formula; system; method; remark; shortest edge of the pseudocubic cell [Å]; middle edge of the pseudocubic cell [Å]; longest edge of the pseudocubic cell [Å]
antipolar orthorhombic HfO2 (Pbca) with La substituting 12.5% of cation sites and 3.12% compensating O-site vacancies, dopants ordered plane by plane into adjacent cation planes perpendicular to the polar phase's b axis; no applied stress or strain, modeled with a Hf28La4O62 cell; r2SCAN; not checked against measurements; 5.100; 5.145; 5.273
Ca,Ta co-doped antipolar orthorhombic Pbca HfO2 with 3.12% Ca and 6.25% Ta on the cation sites; zero stress, one Hf29Ta2CaO64 special quasirandom structure (SQS); r2SCAN; not checked against measurements; 5.006; 5.065; 5.229
HfO2:Nd (Pca2₁, 6.25% cation-site substitution, 1.56% of O sites vacant for charge balance); -2% biaxial strain relative to the polar phase's (111) plane, lowest-energy orientation for this phase, one Hf30Nd2O63 SQS cell; r2SCAN; not checked against measurements; 5.041; 5.078; 5.229
polar orthorhombic (Pca21) Hf0.5Zr0.5O2; clamped to the polar phase's (011) plane at +3% biaxial strain, in its own lowest orientation, one quasi-random Hf16Zr16O64 cell; PBEsol; not checked against measurements; 5.046; 5.086; 5.400
antipolar o-Hf0.5Zr0.5O2 (Pbca) with 12.5% Sc cation substitution compensated by 3.12% vacancies on the O sublattice; -2% biaxial strain relative to the polar phase's (111) plane, lowest-energy orientation for this phase, one Hf14Zr14Sc4O62 SQS cell; LDA; not checked against measurements; 4.932; 5.008; 5.123
anion-doped polar o-HfO2 with 3.12% of the anion sites occupied by N and 1.56% of the O sites vacant as charge compensation; pseudomorphic to the polar phase's (001) plane biaxially strained by -2%, adopting its own minimum-energy orientation, Hf32O61N2 cell; PBEsol; not checked against measurements; 4.919; 5.120; 5.248
Y/Ge co-doped ZrO2 (12.5/6.25 cat.%, antipolar o-phase, Pbca) with 3.12% of its O sites vacant for charge balance; zero stress, one Zr26Y4Ge2O62 special quasirandom structure (SQS); r2SCAN+rVV10; not checked against measurements; 5.087; 5.115; 5.249
yttrium and molybdenum co-doped o-HfO2 (Pbcn), dopant contents 12.5% Y and 6.25% Mo of cation sites; zero stress, one Hf26Y4Mo2O64 special quasirandom structure (SQS); PBEsol; not checked against measurements; 4.948; 5.210; 5.729
ZrO2 with the monoclinic P21/c structure, Gd acceptors on 12.5% of the cation sublattice, O-site vacancies (3.12%) providing charge compensation; +2% biaxial strain relative to the polar phase's (001) plane, lowest-energy orientation for this phase, one Zr28Gd4O62 SQS cell; r2SCAN+rVV10; not checked against measurements; 5.188; 5.212; 5.399
antipolar o-HfO2 (Pbca) with 6.25% In cation substitution compensated by 1.56% vacancies on the O sublattice; -2% biaxial strain relative to the polar phase's (001) plane, lowest-energy orientation for this phase, one Hf30In2O63 SQS cell; r2SCAN+rVV10; not checked against measurements; 4.928; 5.127; 5.234